Calculated properties

formula  space group  system  functional  computed energy gap [eV]
cubic Pb2ScBiO6  No. 225  in the Ba2ScBiO6 lattice  HSE06  3.40